Q: What does r²SCAN+U give for Mo4AlLiO8 [P6_3mc]?
A: The volume is 11.3 Å^3/atom.

Q: What does DFT (r2SCAN) give for TaBa2O5 [P1]?
A: The volume is 16.3 Å^3/atom.

Q: What does r²SCAN+rVV10 give for Sn2InCuSiN4 [Pc]?
A: The volume is 15.1 Å^3/atom.

Q: What does r²SCAN+U+rVV10 give for Zn2MnSnO6 [P1]?
A: The volume is 10.8 Å^3/atom.